Computed values

## amorphous phase of In-Ga-Zn-O with 1:1:4 cation stoichiometry, Zn atom (bonded to 4 O; 3.37 Å from the defect) at interstitial H (charge -1; as H on metal; nearest metals Zn at 1.7 Å, Zn at 1.7 Å, In at 2.8 Å, Ga at 3.0 Å and Zn at 3.4 Å)
DFT (r2SCAN) results
remark: such values missed their lab check; a learned potential made the glass; usually not the lowest form at this charge; the sign means little, as η is near 1
C_Q (e²qQ/h) of ⁶⁷Zn: 14.5 MHz
EFG asymmetry parameter η: 0.90

## Hf–O bond cleavage in Hf(OH)3-OHf(OH)3 (a cluster model of HfO2) by HF together with H3O⁺ in aqueous solution, 1 M pre-complexed etchant, +3 explicit H2O, new metal-ligand bond forms first
ωB97M-V/C-PCM//B3LYP-D4 results
remark: this method missed its lab check; the metal has fewer neighbors than in many solids, so may react far more easily than its film; the metal may hold too few waters; ωB97M-V's barriers on metals are below measured ones; forms with a further bridge, which can be much lower, were left out
overall free-energy barrier ΔG‡ (25 °C, largest climb from the reactants or any earlier minimum): 84.9 kJ mol⁻¹
log10 k (Eyring, per bond, k in s⁻¹, 25 °C, 1 M preassociated etchant): -2.1

## reaction Rh(Me-amd)(CO)2* + O* → Rh(CH3NC(CH3)NCH2)(CO)2* + OH* on Rh(111), Me-amd: N,N'-dimethylacetamidinate
harmonic transition-state theory on RPBE//rev-vdW-DF2 results
log10 k_fwd (s⁻¹ per site, unit coverages) at 200 °C: -0.4
log10 k_fwd (s⁻¹ per site, unit coverages) at 300 °C: 1.9
log10 k_fwd (s⁻¹ per site, unit coverages) at 400 °C: 3.5

## clean Si(100)-p(2×2) with buckled dimers, Cl atom (bonded to Si of the surface; one of 2 alike) of reacted WOCl4 (split into Cl2OW (on Si) and 2 × Cl (on Si)), areal coverage of 0.85 per square nanometer
r2SCAN ΔSCF on r2SCAN+rVV10 geometries results
remark: its lab check passed, but had no case like this; other products may be lower
Cl 2p3/2 BE (vs. E_vac of the adsorbate-free surface, one-point calibration to experiment): 204.04 eV

## Sc-doped m-Hf0.5Zr0.5O2 (space group P21/c), 6.25 cat.% Sc, with 1.56% compensating and 3.12% uncompensated vacancies on the O sites, stress-free, Hf15Zr15Sc2O61 SQS supercell, one configuration
r2SCAN+rVV10 results
crystal density: 7.690 g/cc
effective phonon frequency of the polar modes: 353 cm^-1

## wurtzite GaN:Sc with 33.3% cation substitution and Sc columns running along the c axis, no external stress, supercell composition Ga32Sc16N48
DFT-PBEsol results
remark: not checked against measurements
k_t^2: 7.9 %

## polar orthorhombic (space group No. 29, Pca2_1) ZrO2 containing Mo on 6.25% of cation sites and compensating cation-site vacancies on 3.12% of cation sites, no applied stress, Zr29Mo2O64 quasirandom supercell (one configuration), homogeneous reversal via polar-spacer layer interchange
DFT (r2SCAN) results
remark: not checked against measurements; the saddle didn't fully converge; another path to the same state is lower
ferroelectric switching energy barrier: 63.3 meV per formula unit

## gas-phase electron-impact dissociative ionization e + RhH(PF3)2 → RhH(PF3)⁺ + PF3 + 2e
ωB97M-V//ωB97X-D3(BJ) results
remark: not checked against measurements
thermodynamic threshold energy at 0 K: 9.34 eV

## TiCuSi in Pnma, r2SCAN structure, axes b < a < c
DFT (r2SCAN) results
⟨v_F⟩: 2.65 ×10⁵ m/s

## gaseous NbI5, name: niobium pentaiodide
ωB97M-V//ωB97X-D3(BJ) results
remark: not checked against measurements; includes a large, rough spin-orbit shift
vertical IE: 8.70 eV

## reaction Ru(acac)(CO)* → Ru(acac)* + CO* on Al-terminated RuAl(100), acac: acetylacetonate
rev-vdW-DF2 results
remark: this method puts whole depositions too far uphill
Δ_rE for separately adsorbed species: 1.50 eV

## surface reaction TiCl3_ad → TiCl2_ad + Cl_ad on Si-precovered, Si-terminated C54-TiSi2(111) (13.2 Si_ad nm⁻²), A = 1.36 nm²
rev-vdW-DF2 results
remark: the search may have missed a lower arrangement of the layer
length of the breaking Ti-Cl bond in the transition state: 2.85 Å
magnitude of the TS imaginary frequency with the slab atoms held fixed: 35 cm^-1
net charge on the adsorbate at the saddle point (Bader partitioning): -0.23 e
zero-point energy contribution to the forward activation barrier: -0.01 eV